Task: estimate the r2SCAN+SOC result for a Cu-for-Pd substitution in PdSrGe3 [I4mm] (1-in-5 replacement) (remark: doubtful: it includes the strain energy of another functional's geometry).
Answer: energy of substitution 1.1 eV